Calculated properties

According to RPBE + transition-state theory with r²SCAN vibrations, nickel-on-silicon-site plus silicon monovacancy pair in NiSi [Pnma, orthorhombic] (remark: the same calculation in r2SCAN missed its lab check on diffusion in compounds; its lowest form is Ni vacancy plus 2 × Ni on Si's site) has a log10 of the defect's own diffusion coefficient in cm²/s at 300 °C (along b) of -9.0.